First-principles data

crystal; symmetry; system; method; remark; result
the sublimation Al2(C4H11OSi)2(CH2SiMe3)4(s) → Al2(C4H11OSi)2(CH2SiMe3)4(g) (C4H11OSi has SMILES C[Si](C)(C)C[O-], CH2SiMe3 has SMILES C[Si](C)(C)[CH2-]); -; molecular crystal, space group P-1, 2 formula units per primitive cell, hypothetical packing copied from the Ga analogue; rev-vdW-DF2; this method missed its lab check on differences between like compounds; vibrational zero-point energy of the vapour relative to the solid -4.2 kJ/mol
amorphous In-Ga-Zn-O (In:Ga:Zn = 1:3:2); -; "Ga atom (bonded to 4 O; 3.13 Å from the defect) at interstitial H (charge -1; as H on metal; nearest metals Ga at 1.8 Å, Zn at 1.8 Å, Zn at 2.8 Å, In at 2.9 Å and Ga at 3.1 Å)"; r2SCAN meta-GGA; "not checked against measurements; a learned potential made the glass; usually not the lowest form at this charge; without the cell's charged background, about 0.2 eV higher per unit of positive charge; with the core hole its sign may differ"; "initial-state Ga 1s binding energy relative to the average for gallium in the defect-free film -0.38 eV; initial-state Ga 1s core-level shift (CLS) from the same atom's binding energy in the pristine structure -0.03 eV"
interstitial H atom in the subsurface layers of the Ni/Si-terminated NiSi(010) slab; -; axes b < a < c, weakest-bound H of an adlayer of 10.4 atoms/nm² (6 per cell) moved below the surface to its most stable site 2.15 to 4.3 Å deep, other H atoms left on the surface; rev-vdW-DF2; this method missed its lab check on pure metals; energy with respect to surface-adsorbed H 1.02 eV
missing Si atom near the SiO2/4H-SiC(1-100) interface; -; 1.0 Å into the 4H-SiC from interface 1, at a site bonded to 3 C + 1 O, Fermi level at the VBM of 4H-SiC, against Si; HISS; "one site in one model; includes a wider rearrangement of the stack; its rebonding leaves an atom further out short of a bond; not checked against measurements"; E_form(q = -4) 20.96 eV
MgO; -; B dopant on a Mg site paired with a Ga dopant on a Mg site (BMg–GaMg), charge +1, spin 1/2, about Cs symmetry, nucleus: O with 5 Mg at 1.97 to 2.05 Å, 2.76 Å from the atom with the most spin; HSE06 hybrid DFT; this charge is never the stable one; "¹⁷O principal hyperfine coupling constant (smallest in magnitude) -36.6 MHz; ¹⁷O principal hyperfine coupling constant (middle by magnitude) -36.6 MHz; largest-magnitude principal value of the ¹⁷O hyperfine tensor -50.3 MHz; core-polarisation term of the isotropic ¹⁷O HFCC 2.88 MHz"
amorphous InGaO_x (In/Ga = 1/2); -; O atom (neighbours Ga at 1.80 Å (which has 4 O), In at 2.02 Å (6 O), In at 2.22 Å (7 O)), pristine structure from quench run 7; r2SCAN ΔSCF; "not checked against measurements; a learned potential made the glass"; EB(O 1s) − ⟨EB(O 1s, defect-free film)⟩ -0.72 eV
GaSb; -; O dopant on a Sb site (OSb), charge +1, C3v symmetry, atom: the defect's O, with 3 Ga as neighbours; r2SCAN meta-GGA; -; "ωE (stiffest axis, all other atoms clamped) 359 1/cm; Einstein-oscillator wavenumber ν̃_E for one atom vibrating along its second-stiffest axis in an otherwise rigid lattice 357 1/cm; lowest principal Einstein frequency of the atom with the rest of the lattice held fixed 238 1/cm"
bare Au(100) following iodine adsorption, 0.7 × 10¹⁴ cm⁻² I added; -; reaction 1/2 I2(g) → I(surface), lateral cell area of 1.34 nm²; RPBE//r2SCAN+rVV10; r2SCAN+rVV10 missed its lab check; avg. reaction energy, zero to current coverage -0.75 eV
polar orthorhombic (Pca21) HfO2 with Sn on 6.25% of the cation sites; -; (001) film at +2% biaxial strain, one quasi-random Hf30Sn2O64 cell; r2SCAN+rVV10; -; average polar anion displacement relative to the fluorite structure 0.248 Å
Ni3Si; Pm-3m; L1_2 structure, uniaxial tension along [100], all other stress components relaxed; DFT (PBEsol); -; "true stress at 1% tensile strain 2.36 GPa; true stress at 2.5% tensile strain 5.96 GPa"
Ru2Al3; I4/mmm; unsupported 1.31-nm-thick nanosheet with (110) faces, made, thickness of 6 atomic planes; r2SCAN meta-GGA; -; "geometry-optimised interlayer separation (layers 1 and 2 from the top) 2.163 Å; geometry-optimised interlayer separation (layers 2 and 3 from the top) 2.173 Å; geometry-optimised interlayer separation (layers 3 and 4 from the top) 2.177 Å"
AlAs; F-43m; Cu on Al's site at the Al core of the 30° Shockley partial, Burgers vector 1/6⟨112⟩, line along ⟨110⟩, glide plane (111), core structure: glide set, with its core atoms paired along the line, one defect per 16.1 Å of line; r2SCAN meta-GGA; -; "distance between copper and its closest atom in the bulk, charge -1 2.40 Å; q_Löwdin(Cu), bulk, defect charge -1 0.82 e; Hirshfeld-projected atomic moment of copper in the bulk for defect charge -1 0.30 μ_B"
amorphous InZnO_x (In/Zn = 1/2); -; "O atom (bonded to 2 In and 2 Zn; 3.52 Å from the defect) at an O vacancy (charge +2; the missing O was bonded to 4 Zn; nearest metals Zn at 2.0 Å, Zn at 2.4 Å, Zn at 2.8 Å, Zn at 2.8 Å and Zn at 3.1 Å)"; HSE06 on r2SCAN geometries; "such values missed their lab check; a learned potential made the glass; includes a lasting rearrangement of the glass"; ¹⁷O quadrupole coupling C_Q (eQV_zz/h) 2.12 MHz
amorphous InGaZnO4 with 6.9 OH per nm²; -; "surface O atom (bonded to Ga, and to Ti of the adsorbate; 0.4 Å below the adsorbate-free surface's top heavy atom) beside the adsorbed product of the step O-TiCl3* + H2O → O-TiCl2(OH)* + HCl (earlier: TiCl4 binds at O-H and loses Cl as HCl), coverage 0.86 per nm²"; PBEsol ΔSCF on r2SCAN+rVV10 geometries; "its lab check passed, but had no case like this; one small patch, and a learned potential made the glass; the surface is metastable, as it has a lower form; the product may have lower forms"; "O 1s core ionization energy (relative to the vacuum level of the surface with no adsorbate, calibrated using one experimental peak) 535.75 eV; O 1s binding energy shift relative to the substrate peak 1.11 eV"
polar o-HfO2 co-doped on the cation sublattice with Ca (3.12%) and Nb (6.25%); -; zero external stress, one special quasi-random Hf29Nb2CaO64 cell, domain-wall-free switching with interchange of the spacer and polar layers; r2SCAN+rVV10; "this method missed its lab check; another path to the same state is lower; real films switch at far lower fields"; "intrinsic coercive field for forward switching, from the steepest slope of the energy path 15.2 MV/cm; Ec,int from the path's maximum slope, backward direction 14.4 MV/cm"
W substituting for Ni at the coincidence interface of NiAl(110) with O-terminated α-quartz SiO2(0001); -; one solute atom per 1.74 nm², matched at 15:8 surface cells, rotated by 30°, SiO2 strained by 2.9% and 0.8%; DFT (PBEsol); "the same calculation in r2SCAN missed its lab check; an idealized interface, with no sites tried inside the SiO2; the partner has distorted; the conductor would break within itself first; the fracture surfaces are metastable; the bare oxygen-rich face may have a lower form"; free-surface minus interface segregation energy per solute atom (Rice-Wang, negative = embrittling), with the solute on the NiAl fracture surface 0.03 eV
zinc-blende ZnS; F-43m; Sc on Zn's site; DD-RSH-CAM; -; "nearest-neighbour Sc–S distance, charge state +1 2.41 Å; Sc displacement from the ideal lattice site, charge state +1 0.06 Å; nearest-neighbour Sc–S distance, charge state 0 2.47 Å; Sc displacement from the ideal lattice site, charge state 0 0.03 Å"
α-cristobalite SiO2(101) with 4.9 single silanols per nm²; -; "band of the symmetric Si-C stretch of CH3 bonded to Si (mixed with the symmetric Si-O stretch of O bonded to two Si; one mode per cell) at the reacting site before the step O-SiMe3* + Si2Cl6 → O-Si(SiCl3)Cl2* + SiMe3Cl (earlier: SiMe3(NMe2) binds at O-H and loses NMe2 as HNMe2; SiCl3 = trichlorosilyl), 1.6 nm² cell"; DFT (PBEsol); "not checked against measurements; less sure, as it couples to atoms that were held; rough, from few k-points"; integrated IR absorption intensity per cell, summed over both in-plane polarisations 8.2 km/mol
Sn_In-F complex near the a-HfO2/a-In2O3 interface; -; a-In2O3 side of interface 1, d = 3.0 Å; TASK; "one site in one model; a metastable level in HSE06; the glass itself may hold the carrier; involves a charge at which the stack's own anions bond to each other; the same calculation in HSE06 missed its lab check"; defect level (+2/+1) above EV of a-In2O3 0.05 eV
gaseous N2H; -; name: diazenyl radical; B2GP-PLYP-D3(BJ)//ωB97X-D3(BJ); "not checked against measurements; the neutral has a lower form; this method's vertical and adiabatic electronic energies are in an impossible order, so at least one is poor"; electron affinity (adiabatic, anion in loosely held pieces) 0.95 eV
Al–Ti co-doped polar o-phase Hf0.5Zr0.5O2 (Pca2_1) with Al on 6.25% and Ti on 3.12% of cation sites, compensated by vacancies on 1.56% of O sites; -; zero external stress, one special quasi-random Zr15Hf14Al2TiO63 cell, domain-wall-free switching with interchange of the spacer and polar layers; r2SCAN meta-GGA; "the same calculation in r2SCAN+rVV10 missed its lab check; real films switch at far lower fields"; "intrinsic coercive field for forward switching, from the steepest slope of the energy path 7.5 MV/cm; Ec,int from the path's maximum slope, backward direction 5.5 MV/cm"
pristine (111) facet of Ag; -; ordered monolayer of the amine C18H39N (R-NH2 → RNH2*, R = octadecyl); rev-vdW-DF2; "this kind of calculation missed its lab check; at one density or more, not every molecule is bonded to the surface"; molecular areal density of lowest energy per molecule (candidates 3.97, 4.63 and 5.56) 5.56 molecules/nm²
amorphous InZnO_x (In/Zn = 2/1); -; O atom (bonded to 2 In and 2 Zn at 1.89 to 2.32 Å), pristine structure from quench run 7; HSE06 on r2SCAN geometries; "such values missed their lab check; a learned potential made the glass"; ¹⁷O quadrupole coupling C_Q (eQV_zz/h) 2.79 MHz
RuCp2 adsorbed on bare rutile GeO2(110); -; adsorbed without dissociation, 0.93/nm²; rev-vdW-DF2//r2SCAN+rVV10; "not checked against measurements; depends on the slab's thickness"; adsorption energy E_ads (negative = exothermic) -0.88 eV